Compound  Space group  Functional  Result
Ni4NbAs2  P42/mnm, #136  DFT (r2SCAN)  interband ε2 (0.5 eV) 95; interband ε2 (0.75 eV) 56; interband ε2 (1 eV) 38; interband ε2 (1.25 eV) 25; interband ε2 (1.5 eV) 22; interband ε2 (2 eV) 19
Al5Zn3Ba2  P-4m2, #115  DFT (r2SCAN)  interband ε2 (3 eV) 17; interband ε2 (5 eV) 4.4
ZnPt3Pd  P21/m, #11  DFT (r2SCAN)  interband ε2 (3 eV) 13; interband ε2 (5 eV) 5.9
Pd7ScSb2  I4/mmm, #139  DFT (r2SCAN)  interband ε2 (0.5 eV) 40; interband ε2 (0.75 eV) 34; interband ε2 (1 eV) 33; interband ε2 (1.25 eV) 23; interband ε2 (1.5 eV) 28; interband ε2 (2 eV) 28